According to PET-OMAD-S (machine-learned potential), ordered ZnS$_{0.75}$Se$_{0.25}$ [P3m1] ((0001) in-plane biaxial strain of +0.5%) has an E$_{strained}$ − E$_{unstrained}$ of 0.455 meV per atom and a ⟨σ$_{∥}$⟩ (tension positive) of 0.725 GPa.

According to r²SCAN, PtPd$_{3}$CuAl$_{3}$ [P4mm] ((100) in-plane biaxial strain of -3.6%) (remark: doubtful) has an E$_{strained}$ − E$_{unstrained}$ of 4.666 meV per atom.

According to MACE-MPA-0 (machine-learned potential), La$_{2}$RuAlO$_{6}$ [I4/m] (+2.4% strain applied along the [001] axis) has an E$_{strained}$ − E$_{unstrained}$ of 4.182 meV per atom and a stress along the uniaxial loading direction (positive for tension) of 4.572 GPa.

According to DFT-LDA, PbSn4SeTe4 [I4/mmm] (+1% biaxial strain in the (001) plane) has an E$_{strained}$ − E$_{unstrained}$ of 2.589 meV per atom and a ⟨σ$_{∥}$⟩ (tension positive) of 1.350 GPa.

At the SevenNet-0 (machine-learned potential) level, PtPdGe2 [Pmn21] (+1% uniaxial strain along [100]) shows an E$_{strained}$ − E$_{unstrained}$ of 0.195 meV per atom and a stress along the uniaxial loading direction (positive for tension) of 0.369 GPa.

At the MACE-MPA-0 (machine-learned potential) level, La$_{2}$Lu$_{2}$N$_{3}$F$_{3}$ [Pm] ((001) in-plane biaxial strain of -2%) shows an E$_{strained}$ − E$_{unstrained}$ of 5.769 meV per atom and a ⟨σ$_{∥}$⟩ (tension positive) of -2.956 GPa.

According to PET-MAD-S 1.6+D3(BJ) (machine-learned potential), a 2D form of LaOBiS$_{2}$ (under an in-plane biaxial strain of +3%) has an E$_{strained}$ − E$_{unstrained}$ of 17.57 meV per atom and a mean normal membrane stress (tension positive) of 5.425 N/m.

According to PET-MAD-S 1.6 (machine-learned potential), PtNi$_{3}$Si$_{4}$ [Pmc2$_{1}$] ((001) in-plane biaxial strain of +3%, no out-of-plane cell relaxation) has an E$_{strained}$ − E$_{unstrained}$ of 22.97 meV per atom and a ⟨σ$_{∥}$⟩ (tension positive) of 8.952 GPa.

At the PET-OMat-S (machine-learned potential) level, CsTiBr$_{3}$ [P6$_{3}$/mmc] ((0001) in-plane biaxial strain of +2%) shows an E$_{strained}$ − E$_{unstrained}$ of 1.859 meV per atom and a ⟨σ$_{∥}$⟩ (tension positive) of 0.402 GPa.

According to MACE-MPA-0 (machine-learned potential), cubic perovskite BaMoO$_{3}$ [Pm$\bar{3}$m] ((110) in-plane biaxial strain of +2%) has an E$_{strained}$ − E$_{unstrained}$ of 7.479 meV per atom and a ⟨σ$_{∥}$⟩ (tension positive) of 4.181 GPa.

At the PET-OMAD-S+D3(BJ) (machine-learned potential) level, ordered Mg$_{0.625}$Zn$_{0.375}$O [R3m] ((0001) in-plane biaxial strain of -1.5%) shows an E$_{strained}$ − E$_{unstrained}$ of 5.155 meV per atom and a ⟨σ$_{∥}$⟩ (tension positive) of -5.970 GPa.

At the DFT-LDA level, Sr$_{2}$HfSnO$_{6}$ [P4/m] ((001) in-plane biaxial strain of +1%) shows an E$_{strained}$ − E$_{unstrained}$ of 2.549 meV per atom and a ⟨σ$_{∥}$⟩ (tension positive) of 3.101 GPa.

At the PET-OMat-S (machine-learned potential) level, MnFeCoSn [F$\bar{4}$3m] (under uniaxial strain of -2.25% in the [110] direction, other dimensions fixed) shows an E$_{strained}$ − E$_{unstrained}$ of 6.464 meV per atom and a stress along the uniaxial loading direction (positive for tension) of -7.117 GPa.

According to RPBE, cubic BaZrO3 [Pm-3m] (-0.5% uniaxial strain along [111]) has an E$_{strained}$ − E$_{unstrained}$ of 0.289 meV per atom and a stress along the uniaxial loading direction (positive for tension) of -1.054 GPa.

At the PET-OMAD-S (machine-learned potential) level, a 2D form of NbSSe (under an in-plane biaxial strain of -0.75%) shows an E$_{strained}$ − E$_{unstrained}$ of 1.206 meV per atom and a mean normal membrane stress (tension positive) of -0.797 N/m.

According to PET-OMat-S (machine-learned potential), Sn$_{2}$C$_{3}$Si$_{3}$ [Cm] (+2.25% strain applied along the [001] axis) has an E$_{strained}$ − E$_{unstrained}$ of 4.714 meV per atom and a stress along the uniaxial loading direction (positive for tension) of 4.304 GPa.